Computed values

When La₁₂MgFe₆ (Im3̄, No. 204) is calculated with r²SCAN, the nearest neighbours (Fe–Fe) is 2.23 Å, the nearest neighbours (La–Fe) is 2.87 Å and the nearest neighbours (La–Mg) is 3.73 Å.
We ran r²SCAN on LaNiGeSi₂ (I4mm, No. 107) and found that its nearest neighbours (Ni–Si) is 2.32 Å, its nearest neighbours (Ni–Ge) is 2.41 Å and its nearest neighbours (La–Ge) is 3.14 Å.
When Ag₃Au₂Br₈ (P1̄, No. 2) is calculated with r2SCAN+rVV10, the nearest neighbours (Au–Br) is 2.50 Å and the nearest neighbours (Ag–Br) is 2.67 Å.
When Zr₂Co₅ZnB₂ (P4/mbm, No. 127) is calculated with r²SCAN, the nearest neighbours (Co–B) is 2.09 Å, the nearest neighbours (Zr–B) is 2.52 Å and the nearest neighbours (Co–Zn) is 2.55 Å.
When AgCu₅Br₁₂ (P1̄, No. 2) is calculated with r2SCAN+U+rVV10, the nearest neighbours (Cu–Br) is 2.42 Å and the nearest neighbours (Ag–Br) is 2.58 Å.
When La₅BiSb₄ (R3̄m, No. 166) is calculated with r2SCAN+rVV10, the nearest neighbours (La–Sb) is 3.27 Å and the nearest neighbours (La–Bi) is 3.30 Å.
We ran r²SCAN on Y3MnGa12 (P4/mmm) and found that its nearest neighbours (Ga–Ga) is 2.77 Å, its nearest neighbours (Mn–Ga) is 2.77 Å and its nearest neighbours (Y–Ga) is 2.96 Å.
We ran r²SCAN on La4YSc (Cmmm) and found that its nearest neighbours (La–Sc) is 3.66 Å and its nearest neighbours (La–Y) is 3.66 Å.